Simulation summary

| Crystal | Functional | Remark | Length of the breaking Si-H bond in the transition state [angstrom] | Magnitude of the TS imaginary frequency with the slab atoms held fixed [cm⁻¹] | Total net Bader charge of the adsorbed species in the TS geometry [e] | ZPVE correction to the forward barrier height [eV] |
|---|---|---|---|---|---|---|
| SiH3CH3* dissociation to SiH2CH3* + H* at the (110) surface of tungsten | rev-vdW-DF2 | it probably has a faster way to split | 1.93 | 322 | -0.64 | -0.03 |
| reaction cyclo[CH(SiH3)CHCHCHCH]* → cyclo[CH(SiH2)CHCHCHCH]* + H* on Si-terminated hexagonal MoSi2(10-11) | rev-vdW-DF2 | the saddle is mainly another motion than the bond's breaking | 1.59 | 79 | -1.18 | -0.03 |